First-principles data

BaZrAs2 in R-3m | r2SCAN+rVV10 | reflectance (450 nm) 29 % | reflectance (550 nm) 35 % | reflectance (633 nm) 40 % | reflectance (650 nm) 41 %
Fe2Co5 in C2/m | r²SCAN | volume 11.2 Å³/atom
Ba2 Fe1 O6 Sr1 in Fm-3m | r2SCAN+U | formation energy -2.28 eV/atom
Rb3TlV2O8 in P-3m1 | r²SCAN | hole mass (in the ab plane) 3.7 m_e | hole mass (along c) 4.0 m_e
O11 Sr6 Ta2 in P1 | r2SCAN shifted to the HSE06 gap | refractive index at long wavelengths 1.89 | electronic permittivity 3.57 | refractive index at 589 nm 1.92 | birefringence at long wavelengths 0.018 | birefringence at 589 nm 0.018 | Abbe number 39
Ba2Au4BiSb3 in P-4m2 | r2SCAN+rVV10 | quadrupole coupling size (Bi) 578 MHz | highest NQR line (Bi) 96.3 MHz
Sb3 Se6 Sr1 in P21/m | r2SCAN+rVV10 | formation energy -0.65 eV/atom
La4 Ni3 Si1 in Pmm2 | r²SCAN | resistivity times mean free path along worst axis 30.3 ×10⁻¹⁶ Ω m²
F1 Rh1 Se1 in C2/m | r2SCAN+rVV10 | hole density of states mass 4.6 m_e | effective density of valence states at 300 K 2.5e+20 per cm³ | distance to the next valence band 0.44 eV
Ca1 Co1 Ge2 Pt1 in I-4m2 | r²SCAN | largest spin moment within a sphere 1.43 μB
EuMnFeCmO6 in F-43m | HSE06 | calculated band gap 0.19 eV
Cu1 Ga4 Rh1 Y2 in Amm2 | r²SCAN | states at the Fermi level per eV per atom of its element (Y 4d) 0.61 | states at the Fermi level per eV per atom of its element (Rh 4d) 0.36 | states at the Fermi level per eV per atom of its element (Cu 3d) 0.080 | states at the Fermi level per eV per atom of its element (Ga 4s) 0.027 | states at the Fermi level per eV per atom of its element (Ga 4p) 0.26
Er1 Na1 O2 in R-3m | HSE06 (remark: 4f levels left out) | calculated least direct gap 5.88 eV
Fe3O2F4 in C2/m | r2SCAN+U | bulk over shear modulus 2.59 | longitudinal sound speed 6.90 km/s | transverse sound speed 3.49 km/s | mean sound speed 3.91 km/s | Debye temperature 517 K | minimum lattice thermal conductivity 1.5 W/(m K)
F8 H1 K3 Sn1 in C2/c | r²SCAN | density 3.09 g/cm³
Al2 Se2 Y5 in Cmce | r²SCAN | mean Bader charge (Y) 1.43 e | mean Bader charge (Al) -1.95 e | mean Bader charge (Se) -1.63 e
Al1 O12 Rb2 Te3 in R-3m | r²SCAN | magnetisation 0.046 T | spin polarisation at Fermi level -100 %
F8 Ra2 U1 in C2/m | r2SCAN+U | site moments (U) 1.67 μB
Al1 Pt1 Ta1 in F-43m | r²SCAN | volume 18.3 Å³/atom
Au1 Si3 Sr1 in I4mm | r²SCAN | states at Fermi level with spin-orbit coupling 0.23 per eV per atom
F1 Li2 N2 Ta1 in Pmmn | r2SCAN shifted to the HSE06 gap | refractive index at long wavelengths 2.44 | electronic permittivity 5.96 | refractive index at 589 nm 2.60 | birefringence at long wavelengths 0.387 | birefringence at 589 nm 0.476 | Abbe number 10
La1 N3 Ta1 in C2/m | r2SCAN shifted to the HSE06 gap | calculated onset above band gap 0.22 eV | onset of direct absorption at 10 per μm 3.01 eV | direct absorption at 589 nm 3.1 per μm | efficiency of an ideal solar cell 0.5 μm thick by direct absorption 18.7 %
Mg1 Ni4 Si2 in I4/mcm | r²SCAN | states at the Fermi level per eV per atom of its element (Ni 3d) 0.47 | states at the Fermi level per eV per atom of its element (Si 3p) 0.34
Ac1 Mg2 N4 V1 in Pmn21 | r2SCAN shifted to the HSE06 gap | refractive index at long wavelengths 2.41 | electronic permittivity 5.80 | refractive index at 589 nm 2.53 | birefringence at long wavelengths 0.059 | birefringence at 589 nm 0.068 | Abbe number 15